{"formula": "wurtzite zinc monoxide", "sg": "P6₃mc, #186", "case": "Vac_O–Vac_O complex, overall spin moment 1 μB when the defect charge is +1, 0 μB when it is 0", "xc": "HSE", "remark": "one charge is never the lowest (negative U); the pair isn't bound at some charges; such energies were too low in their lab check", "vertical photoionisation energy for electron release from charge state 0 [eV]": 1.89, "vertical PL energy, valence band hole captured by the defect at q = 0 [eV]": 0.66}
{"formula": "two-atom system of uncharged Mn and Ni in free space", "case": "lowest state found, φ defined by V(r) = (Z_1Z_2e²/4πε_0r)φ(r)", "xc": "scalar-relativistic r2SCAN", "remark": "not checked against measurements", "ratio of the interatomic potential to the unscreened nuclear Coulomb repulsion at 0.6 Å": 0.0346, "ratio of the interatomic potential to the unscreened nuclear Coulomb repulsion at 0.7 Å": 0.0222, "ratio of the interatomic potential to the unscreened nuclear Coulomb repulsion at 0.8 Å": 0.0147, "ratio of the interatomic potential to the unscreened nuclear Coulomb repulsion at 0.9 Å": 0.00981, "ratio of the interatomic potential to the unscreened nuclear Coulomb repulsion at 1 Å": 0.00644, "ratio of the interatomic potential to the unscreened nuclear Coulomb repulsion at 1.1 Å": 0.00422}
{"formula": "two-atom system of uncharged Nb and Sn in free space", "case": "b = 0 trajectory on the lowest electronic state found, as a function of relative translational energy", "xc": "scalar-relativistic r2SCAN", "remark": "not checked against measurements", "r_min(E = 1000 eV) [Å]": 0.701, "r_min(E = 3000 eV) [Å]": 0.4975}
{"formula": "hydroxylated (101) surface of α-cristobalite SiO₂ with 4.9 single silanol groups nm⁻²", "case": "etch step (*O)3Si(OH) + SF4(g) → (*O)3SiF + SF3(OH)(g) (SF4 replacing OH), 1.63 nm² supercell", "xc": "ωB97M-V//r2SCAN+rVV10", "remark": "not checked against measurements", "pre-reaction adsorption energy, negative for a bound state [eV]": -0.47, "energy of the separated products relative to the separated reactants [eV]": -0.48, "reaction energy from the separated reactants to the separated products, at the best site found [eV]": -0.59, "E(adsorbed products) − E(separated reactants) [eV]": -0.48, "energy change on desorption of the gaseous product [eV]": -0.01}
{"formula": "LiIr", "sg": "P6̄m2, #187", "case": "monocrystalline, zero surface specularity, mean over crystallographic orientations", "xc": "RPBE + a Boltzmann size-effect model", "remark": "not checked against measurements; its bulk resistivity comes from a calculation that missed its lab check", "ρ(295 K) of a square wire, w = h = 5 nm [uOhm cm]": 1460, "ρ(295 K) of a square wire, w = h = 10 nm [uOhm cm]": 908, "ρ(295 K) of a square wire, w = h = 20 nm [uOhm cm]": 639, "ρ(295 K) of a square wire, w = h = 50 nm [uOhm cm]": 490}
{"formula": "gas-phase dissociative ionization e⁻ + BBr3(SMe2) → BBr3 + Me2S⁺ + 2 e⁻", "xc": "B2GP-PLYP-D3(BJ)//ωB97X-D3(BJ)", "remark": "not checked against measurements", "minimum energy thermochemically required for the reaction at 0 K [eV]": 9.38}
{"formula": "unsupported 5-cation-layer ZrO₂ (101) slab cleaved from the tetragonal P42/nmc phase", "case": "top and bottom surfaces each with 1 additional O bonded as peroxide per 45 Å² in-plane cell, indices in the 3.6 × 3.6 × 5.2 Å basis", "xc": "r2SCAN+rVV10", "remark": "not checked against measurements", "d_1,2 (cation layers numbered from the surface, mean of both surfaces) [Å]": 2.904, "d_2,3 (cation layers numbered from the surface, mean of both surfaces) [Å]": 2.952}
{"formula": "one Pd atom on free-standing monolayer 1H-WSe2 with a vacancy of one W and all its six Se neighbours", "case": "where it lands", "xc": "r2SCAN+rVV10", "remark": "the spin state depends on the k-mesh", "μ_Pd (Hirshfeld) [Bohr magnetons]": 0.00, "total magnetisation [Bohr magnetons]": 0}
{"formula": "Si(100)-(2×1), with one F on each dimer atom", "case": "etch step (*Si)2(*SiF)GeF + HF(g) → (*Si)(*SiF)GeF2 + *SiH (HF breaking the Ge-Si back bond; Ge in place of the reacting Si atom), 1.18 nm² cell", "xc": "r2SCAN+rVV10", "new germanium–fluorine bond length in the product [Å]": 1.73, "new silicon–hydrogen bond length in the product [Å]": 1.48}
{"formula": "interstitial Al in amorphous La₂O₃", "case": "charge: +3, configurational average over supercells", "xc": "RPA on r2SCAN's orbitals", "remark": "not checked against measurements; a learned potential made the glass; may be too low, as a lower state was found; a lower path may be missing; from 1 of 3 cells", "correction to the r2SCAN barrier for migrating 10 Å from the lowest-energy site [eV]": 0.11}
{"formula": "underdense amorphous InGaZnO₄ of density 5.24 g/cm³", "case": "In atom (bonded to 4 O; to 5 O without the defect; 3.78 Å from the defect) at an O vacancy (charge 0; the missing O was bonded to 1 In, 1 Ga and 1 Zn; nearest metals Ga at 1.4 Å, Zn at 1.8 Å, In at 2.2 Å, Zn at 3.0 Å and In at 3.5 Å)", "xc": "HSE06 on r2SCAN geometries", "remark": "such values missed their lab check, which had only other elements; a learned potential made the glass", "nuclear quadrupole interaction constant C_Q(¹¹⁵In) [MHz]": 209}
{"formula": "near-interface Si dangling bond backed by three Si, HfO₂ on Si(001)", "case": "0.7 Å into the Si from interface 2, the lower (001) face of Si against HfO2, total charge 0, reaction: Si• + NH3 → Si-NH2 + H", "xc": "RPBE", "remark": "one path at one site in one model; the released atom ends up bonded, not free; not checked against measurements", "relative energy of the initial state (zero: separated neutral dangling bond and NH₃ gas molecule) [eV]": 0.15, "EFS relative to neutral DB + NH₃(g) [eV]": 0.07}